Simulation summary

A (110)-oriented slab of Rh4Pt5 intermetallic (slab thickness ca. 12 Å, Miller indices {100} in the underlying cubic lattice, Pd substitution at the outermost Pt positions) was studied in LDA, where its work function equals 5.33 eV. Within HSE, the (110) surface of Ir5CuAl4 [P4/mmm] (6.3 Å film) is found to have an average DOS within approximately ±0.2 eV of the Fermi level of 0.403 states/eV per atom. The (001) surface plane of LaIr4B4 (lanthanum iridium boride) [#86] (5.9 Å slab) was studied in MS0 (remark: doubtful: it includes the strain energy of another functional's geometry), where its surface energy γ equals 2.25 J/m². The (010) surface plane of Bi2Te2Se [#11] (10.8 Å slab) was studied in GGA-PBEsol (remark: doubtful: the cell's symmetry or starting geometry may have kept it from a lower structure), where its EA equals 4.85 eV.